First-principles data

Compound & System & Theory & Remark & Result \\
\hline
reaction RuF* + H* → Ru* + HF* on Al-terminated RuAl(100) & - & optB88-vdW//rev-vdW-DF2 & the same calculation in rev-vdW-DF2 missed its lab check; an earlier saddle may be higher & activation barrier from the separately adsorbed reactants 1.42 eV \\
gaseous dicobalt hexacarbonyl tert-butylacetylene (CCTBA) & C atom (bonded to O and Co; one of 6 alike), free molecule & r2SCAN on r2SCAN+rVV10 geometries & - & Bader charge of C (ground state) 0.99 e; Bader charge of C (with the core hole, counting its charge) 0.43 e; range of the initial-state C 1s shifts over the like atoms (highest less lowest) 0.23 eV \\
polar orthorhombic (Pca21) Hf0.5Zr0.5O2 with Co on 3.12% of the cation sites and compensating vacancies on 1.56% of the O sites & stress-free, one quasi-random Zr16Hf15CoO63 cell, uniform polarization reversal with the polar and spacer layers swapping roles & PBEsol & not checked against measurements & switching barrier 54.5 meV per formula unit; energy of the reversed state relative to the start, with the dopants left in place 19.6 meV per formula unit; spontaneous polarization (half the charge switched along c) 51.0 μC/cm² \\
β-Si3N4(0001) with 6.0 Si-H and 6.0 NH per nm² & band of the antisymmetric Si-N stretch of NH bonded to two Si (mixed with the bend of SiH bonded to three N; bend of NH bonded to two Si; 9 modes per cell), cell covering 1.5 square nanometres & r2SCAN+rVV10 & such values missed their lab check in r2SCAN+rVV10 & harmonic wavenumber (intensity-weighted mean) 931 cm-1 \\